When a neutral zinc vacancy defect in tetragonal ZnHgCd2Se4 (P-4m2, #115) (pure-element reservoirs, 32-atom supercell) is calculated with GGA-PBEsol, the energy of formation is 3.04 eV. When a neutral copper antisite on the ruthenium site in tetragonal CuNiRu2 (P4/mmm, #123) (pure-element reservoirs, 36-atom supercell) is calculated with MACE-MPA-0 (machine-learned potential), the energy of formation is -0.47 eV. When a neutral Si-on-C antisite (next to 4 Si) in TiSi4C5 (I-4) (40-atom cell, from the pure elements) is calculated with MACE-MPA-0 (machine-learned potential), the energy of formation is 2.16 eV. We ran HSE on a neutral Sc-on-Ba antisite (site 1 of 2) in Ba3Sc2TaO9 (P-3m1) (30-atom cell, from the pure elements) (remark: doubtful: it includes the strain energy of another functional's geometry) and found that its energy of formation is -2.90 eV. When a neutral Cu interstitial in Cd2Hg2STe3 (Pmm2) (32-atom cell, from the pure elements) is calculated with r²SCAN, the energy of formation is 1.48 eV. When a neutral germanium vacancy defect (next to 2 Ge, 2 Ir and 4 Ni) in orthorhombic NiIrGe2 (Pmc2_1, #26) (pure-element reservoirs, 32-atom supercell) is calculated with rev-vdW-DF2 (remark: doubtful: it includes the strain energy of another functional's geometry), the energy of formation is 2.64 eV. We ran HSE on a neutral bismuth vacancy defect (site 2 of 2) in monoclinic Bi3AsSe2 (C2/c, #15) (pure-element reservoirs, 36-atom supercell) (remark: doubtful: it includes the strain energy of another functional's geometry) and found that its energy of formation is -1.03 eV. When a neutral titanium antisite on the zirconium site (site 1 of 2) in rhombohedral TiZr4C5 (R-3m, #166) (pure-element reservoirs, 30-atom supercell) is calculated with HSE (remark: doubtful: it includes the strain energy of another functional's geometry), the energy of formation is 0.55 eV.